DFT results

r2SCAN+rVV10 with HSE06 band edges predicts that the tetragonal Ba2ZrO4 (001)/monoclinic Ga2O3 (100) interface has a valence offset (film less substrate) of 1.08 eV and a conduction offset (film less substrate) of 1.52 eV.

HSE06 + spin-orbit coupling predicts that a Mg0.875Cd0.125Te/Hg0.5Mg0.5S0.25Te0.75 heterostructure on a (001) CdTe substrate has an electron barrier from the first layer into the second of -1.22 eV, a hole barrier from the first layer into the second of -0.390 eV, a computed first layer's gap of 2.64 eV and a computed second layer's gap of 1.03 eV.

r2SCAN+rVV10 with HSE06 band edges predicts that the cubic AlAs (110)/cubic BaSnO3 (110) interface has a valence offset (film less substrate) of 2.94 eV and a conduction offset (film less substrate) of 2.33 eV.

r2SCAN+rVV10 predicts that Imma SiB3(010) on Fd-3m Ge(100), fit 2 has a work of separation of 1.98 J/m², a shortest distance across of 2.03 Å and an interface dipole of 0.630 eV.

r2SCAN+rVV10 gives rhombohedral MgCN2 (01-12) deposited on tetragonal CaMoO4 (001), lattice match 2 a work of separation of 0.515 J/m², a shortest distance across of 2.13 Å and an interface dipole of 0.0137 eV.

r2SCAN+rVV10 with HSE06 band edges gives the hexagonal MoTe2 (0001)/hexagonal MoS2 (0001) interface a valence offset (film less substrate) of 0.364 eV and a conduction offset (film less substrate) of 0.126 eV. When the interface of MoTe2 with MoS2 is measured, the valence band offset is 0.9 eV (in size, atomically thin van der Waals heterostructure, XPS and UV-Vis absorption) and the conduction band offset is 0.46 eV (in size, atomically thin van der Waals heterostructure, XPS and UV-Vis absorption).

r2SCAN+rVV10 gives cubic YP (100) deposited on tetragonal HgCdTe2 (001) [zincblende (100)] (remark: this method failed a lab check: work of separation) a work of separation of 0.501 J/m².

r2SCAN+rVV10 gives orthorhombic Sr2Ta2O7 (010) deposited on cubic SrTiO3 (110) a work of separation of 1.08 J/m², a shortest distance across of 2.39 Å and an interface dipole of -0.313 eV.

r2SCAN+rVV10 predicts that tetragonal MoO2 (100) deposited on W (110) (Im-3m), lattice match 3 has a work of separation of 3.32 J/m², a shortest distance across of 1.88 Å and a contact potential of 1.39 eV.

r2SCAN+rVV10 gives Amm2 BaTiO3(100) on Fd-3m C(100) a shortest distance across of 1.41 Å.

r2SCAN+rVV10 gives cubic InP (111)B deposited on rhombohedral Sb2TeSe2 (0001) a work of separation of 0.426 J/m² and a shortest distance across of 3.19 Å.

r2SCAN+rVV10 with HSE06 band edges predicts that the tetragonal Ba4As2O (001)/orthorhombic InSbS3 (001) interface has a valence offset (film less substrate) of 1.82 eV and a conduction offset (film less substrate) of 0.797 eV.

DFT (r2SCAN) predicts that AuIr deposited on a-ZrO2 (remark: a learned potential made the glass) has a work function of the parted electrode of 4.95 eV and a unrelaxed work of separation of 0.650 J/m².

r2SCAN+rVV10 predicts that P63/mmc Ti(0001) on C2/c GdNbO4(110), fit 3 has a shortest distance across of 2.00 Å and an interface dipole of 2.79 eV.

r2SCAN+rVV10 gives rhombohedral RbSmSe2 (0001) deposited on rhombohedral Al2O3 (0001), lattice match 2 a work of separation of 0.449 J/m², a shortest distance across of 2.62 Å and an interface dipole of -2.35 eV.

r2SCAN+rVV10 gives hexagonal ZnO (0001)A deposited on trigonal ZrS2 (0001) a work of separation of 1.18 J/m², a shortest distance across of 2.08 Å and an interface dipole of -1.43 eV.